Computed values

Ti2SiGe in C2/m, monoclinic, (100) surface, film thickness 6.5 Å / r2SCAN meta-GGA / electronic DOS in a window of about ±0.2 eV centered on the Fermi energy: 0.585 states/eV per atom
Ru2Rh in P-3m1, trigonal, (10-11) surface, film thickness 11.0 Å / DFT (PBE) / electronic DOS in a window of about ±0.2 eV centered on the Fermi energy: 1.325 states/eV per atom